DFT results

[WC] L12 TiPd3: lowest zone-centre optic mode frequency (negative when imaginary) = 153.1 cm-1
[PET-OMAD-S (machine-learned potential)] V2HfCN2 [P3m1]: lowest zone-centre optic mode frequency (negative when imaginary) = 129.7 cm-1
[GFN1-xTB (tight binding)] HfSi5N8 [R-3m]: Debye temperature (elastic) = 829.4 K
[RPBE] rock-salt ScN [Fm-3m] (remark: doubtful: so small a gap may close between the k-points): calculated E_gap = 0.1 eV; vs experimental value: band gap = 0.9 eV
[PBE+D3(BJ)] ordered MoS1.5Te0.5 [P3m1], -1.5% uniaxial deformation along [0001]: length of lattice vector a = 3.233 Å, length of lattice vector c = 12.27 Å, density = 6.214 g/cm^3, mean NN distance = 2.457 Å, minimum distance from S to its nearest neighbors = 2.395 Å, longest S–neighbour distance in the first coordination sphere = 2.419 Å
[HSE] ordered Na0.5Li0.5S [P3m1]: calculated E_gap = 2.3 eV
[GGA-PBE] lithium phosphate [Pmn2_1], at the lattice parameters of Li3VO4: CBM effective mass = 0.61 mₑ
[TPSS] GaAl3Sb4 [P-4m2]: calculated E_gap = 1.0 eV
[GGA-PBEsol] germanium carbide [P3m1], biaxially strained by -3% in the (0001) plane: CBM effective mass = 0.70 mₑ
[WC] carbon, sheet, strained +1.6% along both in-plane axes: total energy per atom referenced to zero strain = 14.92 meV/atom, mean in-plane 2D stress (positive = tensile) = 6.338 N/m
[rev-vdW-DF2] CrTaS4 [P-6m2]: density of states within about 0.2 eV of the Fermi energy = 0.430 states/eV per atom
[HSE06@PBE] platinum diselenide, sheet: E_vac − E_VBM = 6.1 eV
[GGA-PBEsol] Pt6ZnAl [P4/mmm] (remark: doubtful: it includes the strain energy of another functional's geometry): formation enthalpy = -0.5 eV/atom
[GFN1-xTB (tight binding)] ordered PbSe0.5Te0.5 [Pm], under biaxial strain of +3% in the (010) plane, other dimensions fixed: total energy per atom referenced to zero strain = 21.37 meV/atom, mean in-plane stress (negative in compression) = 3.490 GPa
[GGA-PBE] ZrMoSiGe [Pmmm], pressure: 6 GPa: density of states within about 0.2 eV of the Fermi energy = 0.553 states/eV per atom, average v_F = 5.452 10⁵ m/s
[PET-OMat-S (machine-learned potential)] ordered Hf0.5Zr0.5GeO4 [C222]: V/N = 13 Å³/atom